## monoclinic HfO2 in P21/c, Ti on Hf's site next to interstitial N, net spin 0 μB at charge -1 and 1 μB at charge -2, in a metastable form at charge -1
DD-r²SCAN results
remark: one charge is never the lowest (negative U); such values missed their lab check
emission width at 0 K (electron capture at charge -1): 0.57 eV

## 4H-silicon carbide, nitrogen at an interstitial site neighboring a nitrogen atom occupying a carbon lattice site, on the quasi-cubic site of C, net spin 0 μB at charge +2 and 1 μB at charge +1
HSE results
remark: the pair isn't bound at some charges; such values missed their lab check
emission width at 0 K (electron capture at charge +2): 0.47 eV